First-principles data

- P42/mnm RuO2(110) on Im-3m Ta(110): r2SCAN+rVV10 work of separation 4.95 J/m², shortest distance across 1.88 Å, contact potential 0.526 eV
- Fd-3m Si(110) on Pbam Ca2SnO4(101), fit 2: r2SCAN+rVV10 work of separation 1.66 J/m², shortest distance across 1.63 Å, interface dipole 1.92 eV
- NaCl(100)/SrS2(001): r2SCAN+rVV10 work of separation 0.270 J/m², shortest distance across 2.89 Å, interface dipole -0.265 eV
- RbTbS2(10-14)/rhombohedral BaTiO3(11-20): r2SCAN+rVV10 work of separation 0.959 J/m², shortest distance across 2.21 Å, interface dipole 0.116 eV
- bcc W(100)/RbH(100): r2SCAN+rVV10 (remark: this method failed a lab check: work of separation) work of separation 1.05 J/m²
- CaO(100)/TbN(100), lattice match 2: r2SCAN+rVV10 work of separation 0.540 J/m², shortest distance across 2.57 Å, interface dipole -0.607 eV
- Pnma NiSi(001) on I41/a CaWO4(001): r2SCAN+rVV10 (remark: this method failed a lab check: work of separation) work of separation 0.796 J/m²
- Mo2B(211)/Ge(100), lattice match 2: r2SCAN+rVV10 (remark: this method failed a lab check: work of separation) work of separation 2.64 J/m²
- P42/mnm ZnF2(110) on R-3c AlF3(10-14): r2SCAN+rVV10 work of separation 1.46 J/m², shortest distance across 1.76 Å, interface dipole -2.44 eV
- MgO(100)/Cu2O(110), lattice match 2: r2SCAN+rVV10 work of separation 0.973 J/m², shortest distance across 1.88 Å, interface dipole -2.14 eV
- SrGd2O4(001)/tetragonal HfO2(100): r2SCAN+rVV10 work of separation 2.19 J/m², shortest distance across 2.08 Å, interface dipole -0.0847 eV
- RuO2(110)/Li(100): r2SCAN+rVV10 work of separation 3.41 J/m², shortest distance across 1.80 Å, contact potential 2.44 eV
- CaS(100)/ZrMo2O8(001): r2SCAN+rVV10 work of separation 0.648 J/m², shortest distance across 2.26 Å, interface dipole -0.851 eV
- hexagonal BN(0001)/ZrS2(0001): r2SCAN+rVV10 work of separation 0.314 J/m², shortest distance across 3.29 Å, interface dipole -0.282 eV
- F-43m ZnTe(110) on I-42d AgGaS2(101): r2SCAN+rVV10 work of separation 0.595 J/m², shortest distance across 2.32 Å, interface dipole -0.218 eV
- BaF2(111)/CuPN2(100): r2SCAN+rVV10 work of separation 0.605 J/m², shortest distance across 1.96 Å, interface dipole -1.13 eV